DFT results

According to PBEsol + transition-state theory with r²SCAN vibrations, LuAl3 in Pm-3m (ideal stoichiometry) (remark: the same calculation in r2SCAN missed its lab check on diffusion in compounds; a lower path may exist) has an Ea of the formula-unit net-transport diffusivity (not tracer) at 300 °C of 4.32 eV, a common logarithm of the net-transport formula-unit diffusivity (not a tracer diffusivity) in cm²/s at 100 °C of -54.7, a common logarithm of the net-transport formula-unit diffusivity (not a tracer diffusivity) in cm²/s at 300 °C of -34.4 and a common logarithm of the net-transport formula-unit diffusivity (not a tracer diffusivity) in cm²/s at 400 °C of -28.7.
At the r²SCAN+rVV10 level, pseudomorphic Re/Au(110) (remark: this method missed its lab check on wetting) shows a per-atom energy of added monolayer 3 with the unstrained bulk metal as zero of -0.17 eV.
At the HSE06 on r²SCAN geometries level, an O atom (bonded to 3 Ga; 2.90 Å from the defect) at an O vacancy holding two H (charge 0; as two H on metals; the missing O was bonded to 3 Ga; nearest metals Ga at 1.6 Å, Ga at 2.0 Å, Ga at 2.1 Å, Ga at 3.5 Å and Ga at 3.5 Å) in Ga-Zn-O in the amorphous phase (Ga:Zn at. ratio 5:1) (remark: such values missed their lab check; a learned potential made the glass) shows a ¹⁷O QCC (C_Q) of 3.38 MHz.
At the HSE06 on r²SCAN geometries level, a Zn atom (bonded to 4 O; 3.13 Å from the defect) at an O vacancy (charge +2; the missing O was bonded to 2 In and 1 Ga; nearest metals Ga at 1.7 Å, In at 2.5 Å, In at 2.7 Å, Zn at 3.1 Å and In at 3.4 Å) in amorphous InGaZnO4 of low density (4.75 g/cm³) (remark: such values missed their lab check; a learned potential made the glass) shows a C_Q(⁶⁷Zn) of 22.6 MHz.